Compound & Symmetry & Method & Remark & Result \\
\hline
ScTiP & P4/nmm & HSE06 hybrid DFT & - & calculated electronic band gap 0.00 eV \\
PbGeTe$_4$ & I422 & optB86b-vdW & doubtful: it includes the strain energy of another functional's geometry & alloy formation enthalpy from the I4/mcm parent compounds PbTe$_2$ and GeTe$_2$ 28.99 meV per atom \\